[DFT-LDA] corundum-type gallium sesquioxide (0001) surface, 9.0 Å film: ionization potential (IP) = 7.40 eV